DFT results

GeCl4 adsorbed on amorphous SiO2 with 4.1 OH per nm² (1.45 nm² cell) was studied in transition-state theory on optB88-vdW//r2SCAN+rVV10 (remark: not checked against measurements; one patch of a glass that a learned potential made; the reference surface relaxed to a lower form; the slab has a lower form), where its Arrhenius desorption activation energy of the intact molecule at 250 °C equals 0.70 eV, its log10 of the molecular desorption rate constant in s⁻¹ at 150 °C equals 7.6, its log10 of the molecular desorption rate constant in s⁻¹ at 250 °C equals 9.2, its log10 of the molecular desorption rate constant in s⁻¹ at 350 °C equals 10.3 and its log10 of the molecular desorption rate constant in s⁻¹ at 450 °C equals 11.0.